Simulation summary

According to HSE06, the (010) face of Nb2 Ta1 [Cmmm, No. 65] (13.9 Å thick film) has an electronic DOS in a window of about ±0.2 eV centered on the Fermi energy of 1.065 states/eV per atom.

At the r²SCAN+SOC level, the (001) surface of YRu4Sn6 [I-42m] (4.9 Å film) (remark: doubtful) shows an electronic DOS in a window of about ±0.2 eV centered on the Fermi energy of 1.073 states/eV per atom.

At the LDA level, the (110) face of Mg1 Zn2 Zr1 [P4/mmm, No. 123] (4.4 Å thick film) shows an electronic DOS in a window of about ±0.2 eV centered on the Fermi energy of 0.911 states/eV per atom.

At the HISS level, the (101̄0) face of Ir3 Mg2 Sb1 [P3̄m1, No. 164] (3.8 Å thick film) shows an electronic DOS in a window of about ±0.2 eV centered on the Fermi energy of 0.540 states/eV per atom.

At the PBEsol level, the (110) face of Nb1 Ni1 Ta1 [Fmmm, No. 69] (6.3 Å thick film) shows an electronic DOS in a window of about ±0.2 eV centered on the Fermi energy of 1.132 states/eV per atom.

According to r²SCAN, a (112̄0)-oriented film of Co1 Cu1 Sn4 (approx. thickness: 9 Å, orientation: {110} (parent cubic basis)) (remark: doubtful) has an electronic DOS in a window of about ±0.2 eV centered on the Fermi energy of 0.364 states/eV per atom.

At the HSE06 level, the (010) face of Ba5 Ca1 [Amm2, No. 38] (8.5 Å thick film) (remark: doubtful: the cells may differ in a second way, such as a distortion that only some of them made, so their differences needn't come from the stated change) shows an electronic DOS in a window of about ±0.2 eV centered on the Fermi energy of 1.242 states/eV per atom.

According to r²SCAN, the (110) surface of Fe4Pt5 [I4/mmm] (11.4 Å film) has an electronic DOS in a window of about ±0.2 eV centered on the Fermi energy of 0.754 states/eV per atom, a spin polarisation near the Fermi level of -46.55 % and a largest local magnetic moment (spin contribution) of 3.457 μB.